Simulation summary

Crystal; Space group; System; Method; Result
TaP2; C2/m; (100) surface, 3.9 Å film; PET-OMat-S+D3(BJ) (machine-learned potential); surface energy per unit area 2.59 J m-2
ordered Mg0.5Zn0.5O; P3m1; neutral V_Zn (site 1 of 2), 32-atom cell; revPBE+D3(BJ); "total spin moment m_s of the cell 1.991 Bohr magnetons; maximum site-projected spin moment 0.393 Bohr magnetons"